Compound & Symmetry & System & Theory & Remark & Result \\
\hline
Ta2C & P-3m1 & point defect La_Ta & RPBE on r2SCAN geometries & not checked against measurements & solution energy of La relative to bulk La and bulk Ta 4.54 eV \\
B20 RuSi & - & point defect Ag_i & DFT-HSE06 & - & shortest Ag–Si bond length, q = 0 2.18 angstrom; shortest Ag–Si bond length, q = -1 2.18 angstrom \\
scission of the Si-N bond of Si(NHSiH3)F2-NHSiH3 (a Si3N4 model cluster) by HF2⁻ in aqueous solution & - & associative pathway, 3 additional explicit waters, etchant concentration 1 mol/L & LC-ωPBE-D3(BJ)/SMD//B3LYP-D4 & this method missed its lab check & ΔG‡ for Si-O bond formation via TS3 measured from the separated reactants at 25 °C 29.8 kJ/mol; G(INT4, adduct) − G(separated reactants) at 25 °C 6.8 kJ/mol; relative Gibbs free energy of transition state 4 at 25 °C (Si–N bond cleavage and H transfer, separated reactants = 0) 14.5 kJ/mol \\
GaN & - & (P_N–F_i) defect complex, charge +3, C1 symmetry, local vibrational mode: the 3rd highest of 5, mainly a stretch of Ga-P, in a phonon gap & PBEsol at r2SCAN's lattice & its lab check passed, but had no case like this; the structure may be metastable in r2SCAN & harmonic wavenumber 449 cm⁻¹ \\